Simulation summary

Formula & Symmetry & Method & Average volume per atom [Å³ per atom] \\
\hline
HfMo2Se8 & P-3m1 & rev-vdW-DF2 & 28.7 \\